DFT results

According to r2SCAN+U, La₂NiMnO₆ in Fm3̄m has a formation energy of -2.81 eV/atom.
According to r2SCAN+rVV10, KVPS5 in C2/m has a formation energy of -0.91 eV/atom.